With DFT (r2SCAN), we obtain for orthorhombic SrLaON (Pmma) a bandgap (r2SCAN, SOC not included) of 1.49 eV.
With DFT (r2SCAN), we obtain for monoclinic Cd<sub>3</sub>(C<sub>4</sub>O<sub>4</sub>)<sub>2</sub>(OH)<sub>2</sub> (C2/m) a bandgap (r2SCAN, SOC not included) of 2.41 eV.
Calculations on Tl2CaO4 (Cmcm) with DFT (r2SCAN) yield a bandgap (r2SCAN, SOC not included) of 0.37 eV.
Calculations on monoclinic TlGa(SeO<sub>4</sub>)<sub>2</sub> (C2/m) with DFT (r2SCAN) yield a bandgap (r2SCAN, SOC not included) of 3.69 eV.
With DFT (r2SCAN), we obtain for monoclinic InAlTe<sub>3</sub> (Cc) a bandgap (r2SCAN, SOC not included) of 1.22 eV.
Calculations on triclinic C<sub>24</sub>H<sub>31</sub>KN<sub>4</sub>O<sub>16</sub> (P-1) with DFT (r2SCAN) yield a bandgap (r2SCAN, SOC not included) of 2.40 eV.
With DFT (r2SCAN), we obtain for C4H8BrNO2 (P212121) a bandgap (r2SCAN, SOC not included) of 4.88 eV.
With DFT (r2SCAN), we obtain for Na7O2I2Cl (I4/mmm) a bandgap (r2SCAN, SOC not included) of 2.90 eV.